Simulation summary

A freestanding sheet of ordered Hf<sub>0.5</sub>Zr<sub>0.5</sub>SeS was studied in GGA-PBE (remark: doubtful: it includes the strain energy of another functional's geometry), where its enthalpy of mixing from the two-dimensional end members HfZrS<sub>4</sub> and HfZrSe<sub>4</sub> of the same structure type equals 0.895 meV/atom.